monoclinic GeSiO₄ [P2₁, monoclinic] | SCAN | calculated Eg^dir 4.689 eV
monoclinic Th₃B₂C₃ [P2/m, monoclinic], -2% uniaxial strain along [001] | PET-MAD-S 1.6 (machine-learned potential) | average volume per atom 15 Å^3/atom
rhombohedral MgSnTe₂ [R-3m, rhombohedral], at 3 GPa | DFT-PBEsol | average volume per atom 27 Å^3/atom
orthorhombic FeCaSiO₄ [Pnma, orthorhombic] | DFT-r2SCAN | largest local magnetic moment (spin contribution) 3.650 μ_B
monoclinic Ru₂TaTi [P2/m, monoclinic], on the lattice of TiTaAl2 | DFT-PBE | calculated E_gap 0.0 eV
cubic NbTaK₂O₆ [Fm-3m, cubic] | mBJ | calculated Eg^dir 2.727 eV
InAg7O4 [C2/m] | SevenNet-l3i5 (machine-learned potential) (remark: doubtful: it relaxed to a cell whose proportions differ from the given one's by over 8%) | average volume per atom 19 Å^3/atom
Ti2SiGe [C2/m], -3.6% biaxial strain in the (001) plane | DFT-PBEsol | mean density of states in a window of roughly ±0.2 eV centred on EF 0.490 states/eV per atom | average vF 3.497 10⁵ m/s | ΔE vs. the undeformed cell 27.02 meV/atom | avg. in-plane stress (+ = tension) -8.626 GPa
cubic LaTe (lanthanum monotelluride) [Fm-3m, cubic], on the lattice of YTe | DFT-PBE | mean density of states in a window of roughly ±0.2 eV centred on EF 0.594 states/eV per atom | average vF 7.332 10⁵ m/s | isotropic shear modulus μ (Hill approximation) 27.86 GPa | polycrystalline Young's modulus (Hill) 76.70 GPa | single-crystal elastic constant C11 265.4 GPa | single-crystal elastic constant C12 22.33 GPa
hexagonal KGeAsCl₂ [P-6m2, hexagonal] | LAK | mean density of states in a window of roughly ±0.2 eV centred on EF 1.055 states/eV per atom
hexagonal SnIn₂CuO₆ [P-6m2, hexagonal] | MACE-MPA-0 (machine-learned potential) | lowest optical phonon frequency at Γ (imaginary shown as negative) -32.46 cm-1
YSc6N7 [C2/m], -1% biaxial strain in the (010) plane | DFT-PBEsol | calculated E_gap 0.0 eV
orthorhombic Ni₂CoFe [Pmma, orthorhombic], +1.6% biaxial strain in the (001) plane, other dimensions held | DFT-PBE | total magnetic moment per atom 1.4 μB per atom
tetragonal PbSnSe₂ [P4/mmm, tetragonal] | DFT-PBEsol | average volume per atom 27 Å^3/atom
monoclinic SnCSiO₆ [P2, monoclinic] | HSE06@PBE | calculated E_gap 4.6 eV
monoclinic SnSi₅C₆ [Cm, monoclinic], -0.75% uniaxial strain along [001] | DFT-PBE | calculated E_gap 2.0 eV
orthorhombic Nb₃HfC₄ [Pmmn, orthorhombic] | MACE-MPA-0 (machine-learned potential) (remark: without LO-TO splitting) | maximum zone-center phonon frequency (no LO-TO splitting) 638 cm-1
Mo5Cr2 [Fmmm], -1% biaxial strain in the (001) plane | MACE-MPA-0 (machine-learned potential) | average volume per atom 15 Å^3/atom
BN (boron nitride), 2D sheet | DFT-PBE | conduction band minimum below the vacuum level 1.1 eV
perovskite cesium cadmium fluoride | PET-OMat-S (machine-learned potential) | bulk modulus 53 GPa; vs expt.: bulk modulus 63.31 GPa (perovskite (cubic), 298 K, adiabatic, ultrasonic pulse)
tetragonal VTaN₂ [P4/mmm, tetragonal] | WC | calculated E_gap 0.0 eV
monoclinic GeSi₃O₈ [C2/m, monoclinic], -0.5% biaxial strain in the (100) plane | DFT-PBEsol | directional harmonic mean hole mass ⟨1/mh*⟩⁻¹ 1.253 m_0 | ΔE vs. the undeformed cell 0.780 meV/atom | avg. in-plane stress (+ = tension) -2.557 GPa
tetragonal InSc₃N₄ [P4/mmm, tetragonal], -2% uniaxial strain along [100] | LAK | calculated Eg^dir 0.822 eV
W3Ta3PtAg [Pmmm] | DFT-r2SCAN | unit-cell edge length a 3.433 Å | b lattice parameter 4.417 Å | cell parameter along the c axis 8.761 Å | D_calc 17.47 g/cm3 | mean nearest-neighbor separation 2.772 Å | shortest Pt nearest-neighbour distance 2.784 Å
tetragonal Hg₂SeTe [P-4m2, tetragonal], on the lattice of Cd2SeTe | DFT (LDA) | lowest optical phonon frequency at Γ (imaginary shown as negative) 13.05 cm-1
orthorhombic Bi₂Ba₄PN [Amm2, orthorhombic] | r2SCAN+SOC | calculated E_gap 0.0 eV
hexagonal Co₃Zr₃GeSi₂ [P-62m, hexagonal] | DFT-PBE (remark: doubtful) | total magnetic moment per atom 0.1 μB per atom
rutile MoO2 [P42/mnm], -1% uniaxial strain along [110] | DFT-PBE | avg. transverse strain εT 0.172 %
tetragonal AlIn₂PSb₂ [I-4m2, tetragonal] | PET-OMAD-S (machine-learned potential) | lowest optical phonon frequency at Γ (imaginary shown as negative) 48.91 cm-1
trigonal PtSn₂Se₆ [P-3m1, trigonal], +1.2% uniaxial strain along [11-20] | DFT (LDA) | ΔE vs. the undeformed cell 0.808 meV/atom | uniaxial tensile stress (negative in compression) 0.917 GPa
rhombohedral AsSb₃Se₂Te₄ [R3m, rhombohedral] | MACE-MPA-0+D3(BJ) (machine-learned potential) | single-crystal elastic constant C44 27.92 GPa | Poisson's ratio (Voigt–Reuss–Hill average) 0.296
rhombohedral MoNbS₄ [R3m, rhombohedral], +1.6% uniaxial strain along [1-100] | PBE+D3(BJ) | mean density of states in a window of roughly ±0.2 eV centred on EF 0.421 states/eV per atom | ΔE vs. the undeformed cell 2.305 meV/atom | uniaxial tensile stress (negative in compression) 2.893 GPa